Q: What does r²SCAN+D3(BJ) give for a S atom occupying a Br lattice site in ThBrCl [P21/m] (1 out of 8)?
A: The cell length a is 6.350 angstrom, the unit-cell parameter b is 3.709 angstrom, the unit cell dimension c is 7.249 angstrom, the average distance from the impurity site to the 3 nearest atoms is 2.738 angstrom and the relative change in mean atomic volume is 1.613 %.

Q: What does r2SCAN give for a Nb atom occupying a Ti lattice site in perovskite Ti3AlC (1 out of 24)?
A: The cell length a is 4.172 angstrom, the average distance from the impurity site to the 2 nearest atoms is 2.157 angstrom and the relative change in mean atomic volume is 0.379 %.

Q: What does r2SCAN give for In2CrO6 [I-42m]?
A: The cell length a is 3.949 angstrom, the unit cell dimension c is 14.24 angstrom, the volumetric mass density is 5.649 g/cm3, the average nearest-neighbour interatomic distance is 1.891 angstrom and the average distance d_avg from In to the 6 nearest atoms is 2.190 angstrom.

Task: estimate the r2SCAN result for an Ir atom occupying a Pt lattice site in Hf-Pt-Sn compound Hf6PtSn [Pm-3] (1 out of 4).
Answer: cell length a 5.469 angstrom, average distance from the impurity site to the 12 nearest atoms 3.016 angstrom and relative change in mean atomic volume -0.126 %

Task: estimate the r2SCAN result for a Zn atom occupying an Al lattice site (site 7 of 8) in ordered AlP0.875As0.125 [Pm] (1 out of 32).
Answer: cell length a 6.738 angstrom, unit-cell parameter b 3.882 angstrom, unit cell dimension c 12.93 angstrom, average distance from the impurity site to the 4 nearest atoms 2.385 angstrom and relative change in mean atomic volume -0.056 %

Q: What does r2SCAN give for Sc3PTe [P-1]?
A: The cell length a is 3.929 angstrom, the unit-cell parameter b is 6.403 angstrom and the unit cell dimension c is 8.694 angstrom.

Q: What does r2SCAN give for an As atom occupying a Sn lattice site in Hf-Zr-Mn-Sn compound Hf3Zr3MnSn2 [P-62m] (25% As doping)?
A: The cell length a is 7.756 angstrom, the unit cell dimension c is 3.571 angstrom, the average distance from the impurity site to the 9 nearest atoms is 2.921 angstrom and the relative change in mean atomic volume is -2.303 %.

Q: What does r2SCAN give for a Mg atom occupying a Pt lattice site in Cu3Au-type PtCu3 (1 out of 8)?
A: The cell length a is 3.687 angstrom, the average distance from the impurity site to the 12 nearest atoms is 2.619 angstrom and the relative change in mean atomic volume is 0.345 %.

Task: estimate the r²SCAN+D3(BJ) result for a Pb atom occupying a Bi lattice site (site 1 of 4) in bismuth bromide (BiBr) [P-1] (1 out of 16).
Answer: cell length a 4.269 angstrom, unit-cell parameter b 7.040 angstrom, unit cell dimension c 19.55 angstrom, average distance from the impurity site to the 5 nearest atoms 3.053 angstrom and relative change in mean atomic volume -0.353 %

Q: What does HSE06+D3 give for AsSeCl [C2/m]?
A: The cell length a is 12.81 angstrom, the unit-cell parameter b is 3.717 angstrom, the unit cell dimension c is 6.490 angstrom, the volumetric mass density is 4.135 g/cm3, the average nearest-neighbour interatomic distance is 2.532 angstrom and the angle between the a and c axes of the conventional cell is 100.3 deg.

Q: What does r2SCAN give for P substituting for C (next to 5 Al) in Al4Zr2C5 [R-3m] (5% P)?
A: The cell length a is 3.366 angstrom, the unit cell dimension c is 41.53 angstrom, the average distance from the impurity site to the 5 nearest atoms is 2.266 angstrom and the relative change in mean atomic volume is 2.682 %.

Q: What does r2SCAN give for Ga substituting for Si in HfRh4Zn2Si [P4/mmm] (1 in 4)?
A: The cell length a is 4.221 angstrom, the unit cell dimension c is 6.278 angstrom, the average distance from the impurity site to the 8 nearest atoms is 2.612 angstrom and the relative change in mean atomic volume is 0.469 %.